DFT results

We ran PET-OMat-S (machine-learned potential) on Ba4PbTe5 (I4/mmm) and found that its elastic stiffness c44 is 10.21 GPa, its Poisson's ratio ν$_{H}$ in the Hill approximation is 0.264, its longitudinal sound velocity v$_{l}$ (polycrystalline) is 3.051 km/s, its polycrystalline transverse sound velocity is 1.729 km/s and its Debye temperature from elastic constants is 163.5 K.
We ran PBEsol on ordered Hf$_{0.75}$Ti$_{0.25}$C (Pm$\bar{3}$m, #221) and found that its resistivity ρ at 300 K is 16.9 μΩ cm.
We ran PET-MAD-S 1.6 (machine-learned potential) on ordered In$_{0.5}$Ga$_{0.5}$Bi (I$\bar{4}$2d, #122) and found that its elastic stiffness c44 is 26.65 GPa, its Poisson's ratio ν$_{H}$ in the Hill approximation is 0.266, its longitudinal sound velocity v$_{l}$ (polycrystalline) is 2.983 km/s, its polycrystalline transverse sound velocity is 1.684 km/s and its Debye temperature from elastic constants is 170.3 K.
When ordered Mg$_{0.75}$Zn$_{0.25}$Se (P$\bar{4}$3m, #215) is calculated with PBEsol, the K$_{0}$ is 52 GPa.
We ran r2SCAN on magnesium monoxide (P3m1, #156) and found that its ρ$_{calc}$ is 2.819 g/cm³, its mean distance to the closest neighbouring atom is 1.973 Å, its lattice constant a is 3.243 Å and its ⟨d⟩ from the Mg site to its 4 NNs is 1.976 Å. Experiment gives MgO (Fm-3m) a density of 3.58 g/cm³ (Irtran 5).
When PtNiCuAl3 (P4mm) is calculated with r2SCAN, the enthalpy of formation is -0.64 eV atom⁻¹.
When rhombohedral Cs₂InBiI₆ (R3̄) is calculated with r2SCAN, the enthalpy of formation is -1.21 eV atom⁻¹.
We ran HSE06 on MgAgCu$_{2}$ (I4/mmm, #139) and found that its calculated VBM–CBM gap is 0.00 eV.
When CaCo$_{2}$SiP (I4mm, #107) is calculated with PET-OMat-S (machine-learned potential), the polycrystalline shear modulus in the Voigt-Reuss-Hill approximation is 82.30 GPa, the VRH Young's modulus is 197.5 GPa, the elastic stiffness c11 is 219.5 GPa, the elastic stiffness c12 is 51.00 GPa, the elastic stiffness c13 is 67.29 GPa and the elastic stiffness c33 is 178.1 GPa.
We ran PBEsol on V2TaSn (Cmcm) (remark: without LO-TO splitting) and found that its highest-frequency Γ mode without LO–TO splitting is 287 cm⁻¹.
We ran PET-OMAD-S (machine-learned potential) on AgAl$_{7}$ (P4/mmm, #123) and found that its K$_{0}$ is 84 GPa.
We ran HSE06 on BaSr$_{3}$AsSe$_{2}$I (Pm, #6) and found that its Γ-point frequency of the computational cell's topmost phonon branch is 157.7 cm⁻¹ and its E$_{mix}$ (ref. Ba$_{4}$AsSe$_{2}$I and Sr$_{4}$AsSe$_{2}$I, both P2/m) is 7.271 meV/atom.
We ran PBEsol on Ta$_{4}$Nb$_{2}$Mo (Cmmm, #65) and found that its longitudinal sound velocity v$_{l}$ (polycrystalline) is 4.463 km/s, its polycrystalline transverse sound velocity is 1.900 km/s and its Debye temperature from elastic constants is 245.3 K.
We ran B3LYP on copper(I) dicyanamide (Cmcm, #63) ((001) biaxial strain, ε$_{∥}$ = +2%, ε$_{⊥}$ = 0) and found that its calculated VBM–CBM gap is 4.30 eV.
When YGaF6 (Fm-3m) (+1% biaxial strain in the (001) plane) is calculated with r2SCAN, the atomic volume is 17.0 Å³/atom.
We ran PET-MAD-S 1.6 (machine-learned potential) on LiCu$_{3}$TiTe$_{4}$ (P$\bar{4}$3m, #215) and found that its enthalpy of formation is -0.55 eV atom⁻¹.